1. monoclinic BiSbSeTe2 (Cm), neutral V_Sb (next to 3 Se and 3 Te), periodic cell with 30 atoms: PBE+D3(BJ) mean outward shift of the defect site's first shell of neighbours 0.049 Å, largest shift of a host atom 0.178 Å
2. rhombohedral GeSe (R3m), (11-20) surface, 9.8 Å film: LDA (remark: doubtful: it includes the strain energy of another functional's geometry) surface energy 0.53 J/m2
3. hexagonal TiMoN2 (11-20) surface (P-6m2), 4.3 Å thick: LDA work function 3.85 eV
4. stishovite (silicon dioxide), Sn_Si, 1 out of 16: MACE-MPA-0 (machine-learned potential) substitution energy 4.67 eV
5. orthorhombic PtSi (Pnma), As substituting for Si, 1 in 16: PBE density of states within about 0.4 eV of the Fermi level 0.263 states/eV per atom
6. TiNbCo4 (F-43m), neutral Co vacancy, 24-atom cell, from the pure elements: MACE-MPA-0 (machine-learned potential) formation energy 2.01 eV
7. TaNbRu3Co3 (P4mm): PBEsol volume 13.0 Å³/atom
8. monoclinic MgCdZn6O8 (Cm), P_O (site 2 of 6), 1 out of 16: PBEsol (remark: doubtful) net spin moment of the cell 0.333 μB, largest spin moment on one atom 0.084 μB
9. orthorhombic SnSiO4 (010) surface (Cmmm), 9.8 Å thick: r²SCAN ionization energy 7.26 eV
10. tetragonal GaAlP2 (P-4m2): PBEsol volume 20.3 Å³/atom
11. rutile-type zirconium dioxide (001) surface (P42/mnm), 4.8 Å thick: PBE ionization energy 4.43 eV
12. AlInGaPSb2 (C2221), (110) surface, 5.7 Å film: PBEsol electron affinity 3.76 eV
13. In3P2Sb (P3m1), Sn substituting for Sb, 1 in 4: LDA (remark: doubtful: the moment doesn't fit the electron count, so bands are partly filled on this k-mesh) net spin moment of the cell 0.665 μB, largest spin moment on one atom 0.213 μB
14. cubic gold diantimonide (Pa-3), neutral Au_Sb, periodic cell with 24 atoms: PBE mean outward shift of the defect site's first shell of neighbours -0.033 Å, largest shift of a host atom 0.254 Å
15. rhombohedral TaCu (R-3m), neutral H_i, periodic cell with 32 atoms: PBE density of states within about 0.4 eV of the Fermi level 0.713 states/eV per atom
16. monoclinic PtNiGe2 (010) surface (P21/m), 5.5 Å thick: r2SCAN+rVV10 density of states within about 0.2 eV of the Fermi level 0.531 states/eV per atom